Calculated properties

Si vacancy near the interface of a SiO$_2$ layer on 4H-SiC(1$\bar{1}$00), 4-fold C-coordinated site in 4H-SiC, 5.5 Å away from interface 1 by HISS (remark: one site in one model; the same calculation in HSE06 missed its lab check) -> transition level above valence band of 4H-SiC (-1/-2) 2.96 eV, transition level above valence band of 4H-SiC (-2/-3) 3.36 eV